Computed values

ZnPd4Ca2Ge3 (P-4m2), In at the Pd position (site 1 of 3), 1 in 16 by r2SCAN+SOC -> density of states N(E) averaged over approximately EF ± 0.4 eV 0.452 states/eV per atom
ZrSc2YSb2 (I4mm), (100) surface, 4.2 Å film by r²SCAN -> average nearest-neighbor distance ⟨dNN⟩ 2.974 angstrom, film thickness measured between the outermost atomic centers 2.899 angstrom, smallest interatomic separation 2.947 angstrom
AlGa4N3P2 (C2) by GGA-PBEsol -> formation enthalpy -0.46 eV/atom
MoTiV2S8 (Pmm2) by PBEsol+DMFT -> maximum PM-phase persistent d-shell moment 0.670 Bohr magnetons, maximum instantaneous local moment of a d shell 1.834 Bohr magnetons
wurtzite ZnTe (P6_3mc), Sc at the Zn position, 1 in 18 by PET-OMat-S (machine-learned potential) -> energy of substitution -0.61 eV
HfN (P6_3/mmc), neutral Hf vacancy, 36-atom cell by GGA-PBEsol -> density of states N(E) averaged over approximately EF ± 0.4 eV 0.243 states/eV per atom
Al3IrRu2Sc3 (P-62m), (10-10) surface, 11.7 Å film by GGA-PBEsol -> density of states N(E) averaged over approximately EF ± 0.2 eV 0.427 states/eV per atom
TaHf2SSe5, sheet by BEEF-vdW -> workfunction 5.10 eV
Nb2WAlC2 (P63mc), Sn substituting for Al, 1 in 8 by vdW-DF-cx -> density of states N(E) averaged over approximately EF ± 0.4 eV 0.426 states/eV per atom
Cd4ZrSc3Bi4 (I-42m) by vdW-DF-cx (remark: doubtful: it includes the strain energy of another functional's geometry) -> formation enthalpy -0.33 eV/atom
W2MoTaB2 (Cmmm) by GGA-PBEsol -> V/N 12.4 Å^3/atom
Sc5GeS5 (C2/m) by r²SCAN -> ΘD (elastic) 498.5 K
In2ScYN4 (Cmmm), neutral Y vacancy, 32-atom cell by HSE (remark: doubtful: the run may have ended in a false, metastable or unconverged electronic or spin state) -> calculated largest energy gap near the Fermi level 0.930 eV, calculated electronic gap between occupied and empty levels 0.000 eV
AuNaC2 (P4/mmm) by TASK -> calculated Eg 2.22 eV
NiLaAs2 (P4/nmm), (100) surface, 7.9 Å film by PBEsol+DMFT -> calculated Eg 0.00 eV
rutile SnO2 (P42/mnm), Co substituting for Sn, 1 in 8 by LDA+U (remark: doubtful: the moment doesn't fit the electron count, so bands are partly filled on this k-mesh) -> M_tot per cell 4.801 Bohr magnetons, largest on-site spin moment 3.204 Bohr magnetons
Mo13V2 (P-1), (100) surface, 10.2 Å film by HSE -> workfunction 3.89 eV
wadsleyite (Mg2SiO4) (Imma), Mn at the Mg position (site 1 of 3), 1 in 8 by GGA-PBEsol -> M_tot per cell 5 Bohr magnetons, largest on-site spin moment 4.202 Bohr magnetons
In3Pd2 (P-3m1), Mo at the In position (11-fold site), 1 in 18 by GGA-PBEsol -> density of states N(E) averaged over approximately EF ± 0.4 eV 0.391 states/eV per atom, degree of spin polarisation around EF 2.81 %, M_tot per cell 1.026 Bohr magnetons, largest on-site spin moment 0.861 Bohr magnetons
AlGaScN3 (P6_3mc), P at the N position (next to 3 Al and 1 Sc), 1 in 18 by SevenNet-0 (machine-learned potential) -> energy of substitution 1.85 eV
GaCoGe (P4/nmm), Au at the Co position, 1 in 8 by MACE-MPA-0 (machine-learned potential) -> energy of substitution 1.37 eV
Al4FeMn (P4/mmm) by GGA-PBEsol -> elastic tensor component C13 108.1 GPa, elastic tensor component C33 215.9 GPa, elastic tensor component C44 165.3 GPa, largest on-site spin moment 1.081 Bohr magnetons, ν (Hill average) 0.224, polycrystalline longitudinal sound velocity 7.808 km s⁻¹
AgAu3Sn (Cm) by GGA-PBEsol -> V/N 18.0 Å^3/atom
L12 PtFe3, Sn at the Fe position, 1 in 24 by r²SCAN -> average bond length at the dopant site (12 nearest neighbors) 2.758 angstrom